Computed values

Q: What does r2SCAN give for W segregated at the Σ5 (310)[001] symmetric tilt grain boundary in fcc Ir (substituting for Ir 1.8 Å from the boundary plane, one solute atom per 0.94 nm²) (remark: this method missed its lab check)?
A: The segregation energy from a substitutional site in bulk Ir (negative if bound) is 0.22 eV.